Calculated properties

Within r2SCAN ΔSCF on r2SCAN+rVV10 geometries, a surface Co atom (bonded to H and 9 Co, and to Si of the adsorbate; 0.1 Å above the adsorbate-free surface's top heavy atom; one of 3 alike) beside the adsorbed product of the step SiH3* → SiH2* + H* (earlier: SiH4 dissociates at its bond to H) on bare Co(0001) (coverage 1.19 per nm²) (remark: its lab check passed, but had no case like this; the product may have lower forms; about the mean of a spin-split line) is found to have a Co 2p3/2 chemical shift referenced to the substrate's own Co 2p3/2 line of 0.01 eV, an initial-state contribution to the Co 2p3/2 core-level shift relative to the substrate peak of -0.07 eV and a Co 2p3/2 core-level shift from the substrate line (final-state part only) of 0.08 eV.